Q: What does DFT-PBEsol give for AgCo in R-3m (uniaxial strain ∥ [0001]: +0.75%)?
A: The volume is 13.8 Å³ per atom.